Task: estimate the MACE-MPA-0 (machine-learned potential) result for a Ga dopant on a Sn site (Ga_Sn) in orthorhombic ZrSnS3Se (space group No. 44) (1 in every 4 substituted).
Answer: substitution energy 0.42 eV

Q: What does PBEsol give for a Sn dopant on a Ge site (Sn_Ge) in tetragonal LaZrGe (space group No. 139) (1 in every 10 substituted)?
A: The substitution energy is 0.39 eV.

Task: estimate the TM result for In substituting for Au (site 2 of 3) in BaAu12 (space group C2/m) (1 in 24) (remark: doubtful: it includes the strain energy of another functional's geometry).
Answer: substitution energy -0.51 eV

Task: estimate the r²SCAN result for Co substituting for Ti in L12 TiPd3 (space group Pm-3m) (1 in 8).
Answer: substitution energy 2.56 eV

Task: estimate the r2SCAN+SOC result for a La dopant on a Sr site (La_Sr) in trigonal SrPt2Si (space group No. 153) (1 in every 9 substituted) (remark: doubtful: it includes the strain energy of another functional's geometry).
Answer: substitution energy -0.67 eV

Q: What does PBEsol give for a Pb dopant on a Pt site (Pb_Pt) (next to 11 Fe and 1 Mn) in monoclinic MnFe8Pt3 (space group No. 10) (1 in every 6 substituted) (remark: not the ground state; doubtful)?
A: The substitution energy is 1.75 eV.

Q: What does BLYP give for S substituting for O (next to 2 B) in YBO2Se (space group Cmc21) (1 in 12) (remark: doubtful: it includes the strain energy of another functional's geometry)?
A: The substitution energy is 4.03 eV.

Q: What does AM05 give for a Cl dopant on a S site (Cl_S) (3-fold site) in monoclinic Ba2LaCu5S6 (space group No. 12) (1 in every 12 substituted) (remark: doubtful: it includes the strain energy of another functional's geometry)?
A: The substitution energy is 0.35 eV.

Task: estimate the MACE-MPA-0 (machine-learned potential) result for a Ga dopant on a Hg site (Ga_Hg) in orthorhombic Mg2HgS3 (space group No. 43) (1 in every 4 substituted).
Answer: substitution energy -0.69 eV

Task: estimate the LDA result for an As dopant on a Te site (As_Te) (next to 4 Ge and 2 Sn) in monoclinic Sn3Ge3Se4Te2 (space group No. 8) (1 in every 6 substituted) (remark: doubtful).
Answer: substitution energy 0.50 eV

Q: What does HSE06 give for an Ag dopant on a Cu site (Ag_Cu) in trigonal RuCu2Al6 (space group No. 164) (1 in every 8 substituted)?
A: The substitution energy is 0.35 eV.

Q: What does HSE06+D3(BJ) give for Nb substituting for Se in β-GaSe (space group P63/mmc) (1 in 16) (remark: doubtful: it includes the strain energy of another functional's geometry)?
A: The substitution energy is 5.01 eV.